Computed values

With r2SCAN+rVV10, we obtain for a rearranged model of NH2- and NH-bearing amorphous Si3N4 with Br replacing NH2 at an areal density of 3.4 nm⁻² (cell area 1.16 nm²) (remark: a rebuilt layer, which a real surface needn't reach; one patch of a glass that a learned potential made) a change in the vacuum level from the unmodified surface, with potentials aligned deep in the slab of 1.19 eV.
Calculations on cobalt replacing zinc at the intrinsic stacking fault on the (111) plane in ZnS (space group F-43m, #216) (in the q = 0 charge state) with HSE06 on r2SCAN geometries (remark: not checked against measurements) yield a segregation energy at the site closest to the fault plane (negative = bound) of 0.015 eV and a ΔE_seg (most favorable site near the fault, negative = segregation favored) of 0.000 eV.
Calculations on silicon oxidation by aqueous H2O2 in the cluster approximation (Si-Si bond of Si(SiH3)2(OH)-SiH3) (no further explicit waters, etchant at 1 mol/L, one-step oxidation) with LC-ωPBE-D3(BJ)/SMD//B3LYP-D4 (remark: this method missed its lab check; the change with temperature is unreliable; a closed shell was kept, though an open one is lower) yield a per-bond log10 TST rate (rate in s⁻¹) for 1 M etchant at T = 80 °C of -15.0.
With transition-state theory on rev-vdW-DF2//r2SCAN+rVV10, we obtain for the reaction RuCpEt(CO)2 → Ru(C5H5)(CO)2* + Et* (opening one of the surface's Si-Si bonds; RuCpEt(CO)2 = dicarbonyl(cyclopentadienyl)(ethyl)ruthenium) on Si(100)-(2×1):H with one H per dimer atom (1.18 nm² supercell, gas pressure 10 Pa) (remark: this method missed its lab check on sticking probabilities; with estimated vibrations) a log10 of the site-normalised net rate (s⁻¹) at 150 °C, parallel reactions not considered of -19.8, a log10 of the site-normalised net rate (s⁻¹) at 250 °C, parallel reactions not considered of -16.1, a log10 of the site-normalised net rate (s⁻¹) at 350 °C, parallel reactions not considered of -13.5 and a log10 of the site-normalised net rate (s⁻¹) at 450 °C, parallel reactions not considered of -11.6.